Q: What does GGA-PBEsol give for rutile TiO₂ with 2 Al_Ti and 1 V_O per 8-f.u. cell (most stable configuration found, (110)-oriented film coherently strained on RuO₂, Cm symmetry, ideal rutile axes with a ≤ b) (remark: not checked against measurements; the film keeps a shear from its dopants' order)?
A: The lattice constant a is 4.471 Å, the lattice constant b is 4.471 Å and the lattice constant c is 3.094 Å.

Task: estimate the DFT-LDA result for perovskite BaZrO3 with 1 Ce for Zr in 8 formula units (stress-free, space group R-3, pseudocubic axes a ≤ b ≤ c) (remark: not checked against measurements).
Answer: lattice constant a 4.170 Å, lattice constant b 4.170 Å, lattice constant c 4.170 Å, volume per formula unit 72.50 Å³, mean bond angle at the anions that join octahedra 166.8 degrees and largest deviation of a cell angle from 90° 0.2 degrees

Q: What does GGA-PBEsol give for layered hexagonal (held flat) GaN with Zn on 8.33% of the cation sites and Zr on 8.33% of the cation sites (clamped to the wurtzite phase's (0001) plane at 0% biaxial strain, one quasi-random Ga40Zn4Zr4N48 cell) (remark: not checked against measurements)?
A: The lattice constant a is 3.227 Å and the lattice constant c is 5.030 Å.

Q: What does r2SCAN meta-GGA give for rock salt AlN with Zn on 25% of the cation sites and Ge on 25% of the cation sites (stress-free, one quasi-random Al24Zn12Ge12N48 cell) (remark: not checked against measurements)?
A: The lattice constant a is 4.146 Å.

Q: What does r²SCAN+rVV10 give for rock salt Zn0.67Mg0.33O with Na on 8.33% of the cation sites and compensating vacancies on 4.17% of the O sites (stress-free, one quasi-random Zn28Mg16Na4O46 cell) (remark: not checked against measurements)?
A: The lattice constant a is 4.259 Å.

Task: estimate the r²SCAN+rVV10 result for a BaTiO₃-based perovskite alloy with 1 Ca on the Ba sublattice and 1 Zr on the Ti sublattice per 8 formula units (single SQS, zero stress, space group R3m, pseudocubic axes a ≤ b ≤ c) (remark: not checked against measurements).
Answer: lattice constant a 4.017 Å, lattice constant b 4.017 Å, lattice constant c 4.017 Å, volume per formula unit 64.81 Å³, mean bond angle at the anions that join octahedra 172.3 degrees and largest deviation of a cell angle from 90° 0.2 degrees

Task: estimate the DFT-LDA result for layered hexagonal (held flat) Al0.67Sc0.33N with Zn on 8.33% of the cation sites and Ti on 8.33% of the cation sites (stress-free, one quasi-random Al24Sc16Ti4Zn4N48 cell) (remark: not checked against measurements).
Answer: lattice constant a 3.428 Å and lattice constant c 4.275 Å

Task: estimate the r²SCAN+rVV10 result for (Si, C)-codoped rock-salt Al₀.₇₅Sc₀.₂₅N with 8.33% of the cations replaced by Si and 8.33% of the anions by C (fully relaxed Al₃₂Sc₁₂Si₄C₄N₄₄ supercell, one special quasi-random structure) (remark: not checked against measurements).
Answer: lattice constant a 4.185 Å

Q: What does GGA-PBEsol give for rock-salt MgO with 1 Li for Mg and 1 F for O in 16 formula units (lowest arrangement found, stress-free, space group I4mm, pseudocubic axes a ≤ b ≤ c) (remark: not checked against measurements)?
A: The lattice constant a is 4.202 Å, the lattice constant b is 4.215 Å, the lattice constant c is 4.215 Å and the volume per formula unit is 18.66 Å³.

Q: What does r²SCAN+rVV10 give for anatase TiO2 with 1 Dy for Ti and 1 interstitial H in 16 formula units (lowest arrangement found, stress-free, space group Pm, the ideal anatase cell's axes a ≤ b) (remark: not checked against measurements)?
A: The lattice constant a is 3.795 Å, the lattice constant b is 3.799 Å, the lattice constant c is 9.723 Å, the volume per formula unit is 35.04 Å³ and the largest deviation of a cell angle from 90° is 0.4 degrees.

Q: What does r²SCAN+rVV10 give for cubic rocksalt (B1) Al₀.₆₇Sc₀.₃₃N with zinc and hafnium substituting 8.33% and 8.33% of the cations, respectively (fully relaxed Al₂₄Sc₁₆Hf₄Zn₄N₄₈ supercell, one special quasi-random structure) (remark: not checked against measurements)?
A: The lattice constant a is 4.284 Å.

Q: What does DFT-LDA give for cubic rocksalt (B1) ZnO with lithium and boron substituting 4.17% and 4.17% of the cations, respectively (fully relaxed Zn₄₄Li₂B₂O₄₈ supercell, one special quasi-random structure) (remark: not checked against measurements)?
A: The lattice constant a is 4.211 Å.

Q: What does r2SCAN meta-GGA give for Al₀.₇₅Sc₀.₂₅N with 6.25% cation-site Si doping compensated by 2.08% cation-site vacancies in the layered-hexagonal (h-BN-type) phase, layers held planar (wz (0001) in-plane lattice, ε∥ = +3%, 1 SQS, Al₃₂Sc₁₂Si₃N₄₈) (remark: not checked against measurements)?
A: The lattice constant a is 3.312 Å and the lattice constant c is 4.358 Å.

Task: estimate the DFT-LDA result for (Zn, F) co-doped rutile TiO₂ with 1 Zn replacing Ti and 2 F replacing O in 16 formula units (lowest-energy configuration found, zero stress, space group C2/m, axes of the ideal rutile cell with a ≤ b) (remark: not checked against measurements).
Answer: lattice constant a 4.563 Å, lattice constant b 4.563 Å, lattice constant c 2.926 Å, volume per formula unit 30.45 Å³ and largest deviation of a cell angle from 90° 0.6 degrees

Q: What does r2SCAN meta-GGA give for cubic rocksalt (B1) AlN with indium and gadolinium substituting 4.17% and 4.17% of the cations, respectively (fully relaxed Al₄₄In₂Gd₂N₄₈ supercell, one special quasi-random structure) (remark: not checked against measurements)?
A: The lattice constant a is 4.129 Å.

Q: What does DFT-LDA give for polar orthorhombic (Pca21) Hf0.5Zr0.5O2 with La on 12.5% of the cation sites and Mo on 6.25% of the cation sites (stress-free, one quasi-random Hf13Zr13La4Mo2O64 cell) (remark: not checked against measurements)?
A: The lattice constant a is 5.266 Å, the lattice constant b is 5.076 Å and the lattice constant c is 5.095 Å.